DFT results

La$_2$AsTe (110) surface in P4/mmm, No. 123, thickness t = 6.3 Å | r2SCAN+SOC | work function Φ 2.95 eV
ZnCuIrY$_3$Mg$_3$ in P3, No. 143, neutral $\mathrm{V_{Y}}$ center, relative to the pure elements, supercell of 27 atoms | r2SCAN | defect formation energy 3.06 eV